DFT results

monoclinic Ba₂O₉SrTi₃ (Pm) was studied in HSE06, where its calculated largest energy gap near the Fermi level equals 3.672 eV and its calculated energy gap between occupied and unoccupied states equals 3.672 eV. H(O) (site 2 of 6) in monoclinic NbO₅Ta (P2/m) (1 in 20) was studied in r²SCANh, where its calculated largest energy gap near the Fermi level equals 3.311 eV, its calculated energy gap between occupied and unoccupied states equals 0.799 eV, its M_tot per cell equals 1 μB and its largest atomic spin magnetic moment equals 0.131 μB.